Simulation summary

K2AgBi (Cmcm, orthorhombic) by PBE (remark: doubtful) => mean electronic relative permittivity 8.835, long-wavelength refractive index (mean over directions) 2.972
ZnTe (zinc telluride) (P6_422, hexagonal), substitutional arsenic impurity at the tellurium site, doped with 8.33% arsenic by PBEsol => calculated widest gap near the Fermi level 0.369 eV, calculated gap between filled and empty levels 0.000 eV [experiment: undoped ZnTe (F-43m): band gap = 2.26 eV (bulk)]
TlGaPAs (P3m1, trigonal), (11-20) facet, 4.1 Å thin film by PET-OMAD-S (machine-learned potential) => surface energy 0.37 J/m2
ordered Mg0.5Cd0.5S0.5Te0.5 (Pmm2, orthorhombic) by r²SCAN+rVV10 (remark: doubtful) => hole mass (harmonic mean over directions) 0.412 m_e
hcp copper, (11-20) facet, 7.7 Å thin film by PBE => work function 4.42 eV [experiment: Cu (fcc, Fm-3m): work function = 4.4 eV (polycrystal)]
SnSSe (I4_1md, tetragonal), (1 1 0) facet, 7.9 Å thin film by r2SCAN => electron affinity 5.01 eV
Mn2Au5 (C2/m), (100) surface, 4.5 Å film by LDA => density of states within about 0.2 eV of the Fermi level 0.483 states/eV per atom, spin polarisation near the Fermi level -34.44 %, largest spin moment on one atom 4.144 μB
YSc2N3 (P-3m1, trigonal) by PET-OMat-S (machine-learned potential) => volume 12.6 Å³/atom
Y3AlO6 (R3), Co substituting for Al, 1 in 4 by PBEsol (remark: doubtful) => net spin moment of the cell 4 μB, largest spin moment on one atom 2.916 μB
simple cubic germanium, substitutional tin, 1-in-32 replacement by PBEsol => density of states within about 0.4 eV of the Fermi level 0.465 states/eV per atom
ordered Zr0.5Ti0.5Si2 (F222, orthorhombic) by PBEsol => density of states within about 0.4 eV of the Fermi level 0.358 states/eV per atom
HfOs2 (P6_3/mmc, hexagonal), substitutional titanium impurity at the hafnium site, 1-in-12 replacement by PBE => density of states within about 0.4 eV of the Fermi level 0.909 states/eV per atom
Zn2TiO4 (P4322), neutral H interstitial, 28-atom cell, from the pure elements by PET-OMat-S (machine-learned potential) => formation energy 0.79 eV
NbMoS4 (P-6m2, hexagonal), substitutional arsenic impurity at the sulfur site (next to 3 Nb), 1-in-16 replacement by LDA (remark: doubtful: it includes the strain energy of another functional's geometry) => substitution energy 2.28 eV
Al2O3 (aluminum(III) oxide) (Pnnm, orthorhombic), substitutional phosphorus impurity at the oxygen site (2-fold site), doped with 8.33% phosphorus by r²SCAN+rVV10 => net spin moment of the cell 1 μB, largest spin moment on one atom 0.362 μB
Ge3C (P3m1, trigonal), substitutional silicon impurity at the germanium site (site 6 of 6), 1-in-24 replacement by PBE+D3(BJ) => substitution energy -0.14 eV
ordered Hf0.25Zr0.25Ti0.5N (I-4m2, tetragonal), substitutional vanadium impurity at the titanium site (site 1 of 2), 1-in-8 replacement by PET-OMat-S (machine-learned potential) => substitution energy 1.59 eV
W4Ag (Fmmm, orthorhombic) by PBE => volume 16.4 Å³/atom
Zr4C3N (R-3m, rhombohedral), substitutional boron impurity at the nitrogen site, 1-in-4 replacement by MACE-MPA-0 (machine-learned potential) => substitution energy 2.94 eV
SnSi2Ge3 (P3m1, trigonal), (11-20) facet, H-passivated thin film, t = 6.1 Å by revPBE (remark: doubtful: it includes the strain energy of another functional's geometry) => surface energy relative to the bulk and H2 molecules 0.113 J/m²
VO2 (vanadium(IV) oxide), slab model of the (001) surface, t ≈ 7 Å, outermost V atoms replaced with Nb by LDA => magnetic moment 0.20 μB/atom
CaPbS2 (R-3m, rhombohedral) by LDA => hole mass (harmonic mean over directions) 0.301 m_e
Ba2CdAs2 (Cmc2_1, orthorhombic), (1 0 0) facet, 9.1 Å thin film by HSE06@PBE => ionization potential 3.77 eV
Sb2Te3 (diantimony tritelluride) (R-3m, rhombohedral), free-standing 2D crystal, thickness 1 layer by r²SCAN+D3(BJ) => hole mass (harmonic mean over directions) 0.210 m_e
LaCuOSe (lanthanum copper oxyselenide) (P4/nmm, tetragonal), (1 0 0) facet, 8.0 Å thin film by r²SCAN+D4 (remark: doubtful: it includes the strain energy of another functional's geometry) => surface energy 0.94 J/m2
Sn2S3Te (P3m1), neutral S vacancy (site 2 of 3), 24-atom cell, from the pure elements by r²SCAN+rVV10 (remark: doubtful: it includes the strain energy of another functional's geometry) => formation energy 2.01 eV
NbW2Mo (Cmm2, orthorhombic), (0 1 0) facet, 6.7 Å thin film by revPBE => work function 4.58 eV
ordered GaP0.25As0.25Sb0.5 (P1, triclinic) by PBEsol => density of states within about 0.4 eV of the Fermi level 0.052 states/eV per atom
PtZnAl4, slab model of the (100) surface, t ≈ 9 Å, outermost Al atoms replaced with In by PBE => work function 3.95 eV
Ti3Zn3N (Fd-3m) by MACE-MPA-0 (machine-learned potential) => formation energy -0.74 eV/atom
TaCo2Ag (P4/mmm, tetragonal), substitutional vanadium impurity at the tantalum site, doped with 12.5% vanadium by PBEsol => density of states within about 0.4 eV of the Fermi level 0.537 states/eV per atom
GeSiN2O (P1), neutral Si-on-Ge antisite, 30-atom cell, from the pure elements by MACE-MPA-0 (machine-learned potential) => formation energy -2.67 eV